{"compound": "wurtzite AlN with Hf on 6.25% of the cation sites and compensating vacancies on 2.08% of the cation sites", "system": "stress-free, one quasi-random Al44Hf3N48 cell, single domain", "method": "r2SCAN meta-GGA", "remark": "not checked against measurements", "elastic modulus C11 [GPa]": 369, "elastic modulus C12 [GPa]": 137, "elastic modulus C13 [GPa]": 108, "elastic modulus C33 [GPa]": 328, "elastic modulus C44 [GPa]": 112}
{"compound": "polar orthorhombic (Pca21) Hf0.5Zr0.5O2 with La on 3.12% of the cation sites, Ga on 3.12% of the cation sites and compensating vacancies on 1.56% of the O sites", "system": "stress-free, one quasi-random Hf15Zr15LaGaO63 cell, single domain, axis 1 the long one and 3 along the polarization as counted from fluorite", "method": "GGA-PBEsol", "remark": "not checked against measurements", "elastic modulus C11 [GPa]": 349, "elastic modulus C22 [GPa]": 343, "elastic modulus C33 [GPa]": 340, "elastic modulus C23 [GPa]": 111, "elastic modulus C13 [GPa]": 104, "elastic modulus C12 [GPa]": 135}
{"compound": "Sc-doped polar orthorhombic (Pca2_1) Hf0.5Zr0.5O2 with Sc on 6.25% of cation sites, compensating vacancies on 1.56% and uncompensated vacancies on 1.56% of the O sites", "system": "0 GPa, Hf15Zr15Sc2O62 quasirandom supercell, single configuration, single domain, 1-axis on the long axis, 3-axis on the polarization vector as defined from cubic fluorite", "method": "HSE06 hybrid DFT", "remark": "not checked against measurements", "elastic modulus C11 [GPa]": 347, "elastic modulus C22 [GPa]": 395, "elastic modulus C33 [GPa]": 392, "elastic modulus C23 [GPa]": 129, "elastic modulus C13 [GPa]": 102, "elastic modulus C12 [GPa]": 135}
{"compound": "Pca2_1 Hf0.5Zr0.5O2:(La,Si) with 6.25% La and 3.12% Si on the cation sublattice and 1.56% charge-compensating V_O on the O sublattice", "system": "0 GPa, Zr15Hf14La2SiO63 quasirandom supercell, single configuration, single domain, 1-axis on the long axis, 3-axis on the polarization vector as defined from cubic fluorite", "method": "r2SCAN meta-GGA", "remark": "not checked against measurements", "elastic modulus C11 [GPa]": 313, "elastic modulus C22 [GPa]": 348, "elastic modulus C33 [GPa]": 344, "elastic modulus C23 [GPa]": 124, "elastic modulus C13 [GPa]": 106, "elastic modulus C12 [GPa]": 120}
{"compound": "Mg/Zr co-substituted wurtzite GaN with cation-site fractions of 4.17% Mg and 4.17% Zr", "system": "σ = 0, monodomain, single SQS configuration, Ga44Mg2Zr2N48", "method": "r2SCAN meta-GGA", "remark": "not checked against measurements", "elastic modulus C11 [GPa]": 338, "elastic modulus C12 [GPa]": 132, "elastic modulus C13 [GPa]": 101, "elastic modulus C33 [GPa]": 358, "elastic modulus C44 [GPa]": 91}
{"compound": "polar Pca2₁ phase of ZrO2 with 3.12 cat.% La and F on 1.56% of anion sites", "system": "0 GPa, Zr31LaO63F quasirandom supercell, single configuration, single domain, 1-axis on the long axis, 3-axis on the polarization vector as defined from cubic fluorite", "method": "HSE06 hybrid DFT", "remark": "not checked against measurements", "elastic modulus C11 [GPa]": 331, "elastic modulus C22 [GPa]": 393, "elastic modulus C33 [GPa]": 384, "elastic modulus C23 [GPa]": 130, "elastic modulus C13 [GPa]": 96, "elastic modulus C12 [GPa]": 129}
{"compound": "Ca/Ti co-substituted wurtzite GaN with cation-site fractions of 8.33% Ca and 8.33% Ti", "system": "(0001) monodomain film, in-plane biaxial strain -2%, a single quasi-random Ga40Ca4Ti4N48 configuration", "method": "DFT-LDA", "remark": "not checked against measurements", "elastic modulus C11 [GPa]": 329, "elastic modulus C12 [GPa]": 160, "elastic modulus C13 [GPa]": 121, "elastic modulus C33 [GPa]": 347, "elastic modulus C44 [GPa]": 72}
{"compound": "wurtzite-type GaN with lanthanum substituted on 33.3% of the cation sites", "system": "σ = 0, monodomain, single SQS configuration, Ga32La16N48", "method": "r2SCAN+rVV10", "remark": "not checked against measurements", "elastic modulus C11 [GPa]": 174, "elastic modulus C12 [GPa]": 101, "elastic modulus C13 [GPa]": 102, "elastic modulus C33 [GPa]": 211, "elastic modulus C44 [GPa]": 34}
{"compound": "polar Pca2₁ phase of ZrO2 with 3.12 cat.% Be and compensating vacancies on 1.56% of O sites", "system": "(111)-oriented film, ε = 0% (biaxial), one Zr31BeO63 special quasirandom structure, monodomain, x1 along the long cell axis, x3 along P referenced to fluorite", "method": "GGA-PBEsol", "remark": "not checked against measurements", "elastic modulus C11 [GPa]": 335, "elastic modulus C22 [GPa]": 340, "elastic modulus C33 [GPa]": 318, "elastic modulus C23 [GPa]": 100, "elastic modulus C13 [GPa]": 115, "elastic modulus C12 [GPa]": 142}
{"compound": "polar Pca2₁ phase of HfO2 with 12.5 cat.% Pr and compensating vacancies on 3.12% of O sites", "system": "0 GPa, Hf28Pr4O62 quasirandom supercell, single configuration, single domain, 1-axis on the long axis, 3-axis on the polarization vector as defined from cubic fluorite", "method": "GGA-PBEsol", "remark": "not checked against measurements; the polar phase is strongly distorted", "elastic modulus C11 [GPa]": 298, "elastic modulus C22 [GPa]": 383, "elastic modulus C33 [GPa]": 371, "elastic modulus C23 [GPa]": 134, "elastic modulus C13 [GPa]": 93, "elastic modulus C12 [GPa]": 124}
{"compound": "Mg/Si co-substituted wurtzite AlN with cation-site fractions of 8.33% Mg and 8.33% Si", "system": "σ = 0, monodomain, single SQS configuration, Al40Mg4Si4N48", "method": "r2SCAN meta-GGA", "remark": "not checked against measurements", "elastic modulus C11 [GPa]": 390, "elastic modulus C12 [GPa]": 133, "elastic modulus C13 [GPa]": 104, "elastic modulus C33 [GPa]": 362, "elastic modulus C44 [GPa]": 118}
{"compound": "wurtzite-type Al0.75Sc0.25N with yttrium substituted on 16.7% of the cation sites", "system": "(0001) monodomain film, in-plane biaxial strain -3%, a single quasi-random Al28Sc12Y8N48 configuration", "method": "r2SCAN+rVV10", "remark": "not checked against measurements", "elastic modulus C11 [GPa]": 273, "elastic modulus C12 [GPa]": 155, "elastic modulus C13 [GPa]": 132, "elastic modulus C33 [GPa]": 246, "elastic modulus C44 [GPa]": 64}